First-principles data

When a freestanding sheet of bulk Janus 3R-MoSSe (number of layers: 2) is calculated with PBE+D3(BJ), the cleaving energy is 0.61 J/m². We ran r2SCAN+rVV10 on a sheet of Ge2Sb4SeTe7 [Cm] (1 layer) and found that its cleaving energy is 0.32 J/m². We ran rev-vdW-DF2 on a sheet of WMoTe4 [Pmn21] (2 layers) and found that its cleaving energy is 0.37 J/m². We ran PET-OMat-S+D3(BJ) (machine-learned potential) on a freestanding sheet of monoclinic HfZr2Se6 [C2/m] (number of layers: 2) and found that its cleaving energy is 0.46 J/m².